DFT results

Crystal	Space group	Case	Functional	Remark	Result	experiment
γ-Y$_{2}$Si$_{2}$O$_{7}$	P2$_{1}$/c, No. 14	substitutional titanium on the yttrium site (TiY), on 1 of 8 sublattice sites	HSE06 hybrid DFT	doubtful	computed widest band gap in the vicinity of the Fermi level 3.272 eV	-
Ge$_{6}$SSe$_{4}$Te	P1, No. 1	neutral vacancy on the germanium sublattice (VGe) (site 6 of 6), 24-atom supercell	DFT (PBEsol)	-	computed widest band gap in the vicinity of the Fermi level 0.344 eV; computed E$_{gap}$ (HOMO-LUMO) 0.000 eV	-
CaHI	-	sheet	HSE12	-	computed widest band gap in the vicinity of the Fermi level 5.197 eV; computed E$_{gap}$ (HOMO-LUMO) 5.197 eV	-
Li2Sn2Se3	P-1	Na substituting for Li, 1 in 10	HSE06 hybrid DFT	-	computed widest band gap in the vicinity of the Fermi level 0.497 eV; computed E$_{gap}$ (HOMO-LUMO) 0.497 eV	-
Ag$_{4}$TiSe$_{4}$	I-42m, No. 121	-	TASK	-	computed widest band gap in the vicinity of the Fermi level 1.611 eV; computed E$_{gap}$ (HOMO-LUMO) 1.611 eV	-
cassiterite (SnO$_{2}$)	-	substitutional arsenic on the oxygen site (AsO), on 1 of 16 sublattice sites	M08-HX	-	computed widest band gap in the vicinity of the Fermi level 4.009 eV; computed E$_{gap}$ (HOMO-LUMO) 4.009 eV; net spin magnetic moment per cell 1 Bohr magnetons; maximum local spin moment 0.460 Bohr magnetons	undoped SnO2 (P42/mnm): band gap 3.6 eV (bulk)
ordered Cd$_{0.5}$Zn$_{0.5}$S	Cm, No. 8	-	DFT-LDA	-	computed widest band gap in the vicinity of the Fermi level 1.145 eV; computed E$_{gap}$ (HOMO-LUMO) 1.145 eV	-
MgTiIrGa	F-43m, No. 216	substitutional niobium on the titanium site (NbTi), on 1 of 16 sublattice sites	HSE06 hybrid DFT	-	computed widest band gap in the vicinity of the Fermi level 1.590 eV; computed E$_{gap}$ (HOMO-LUMO) 0.000 eV	-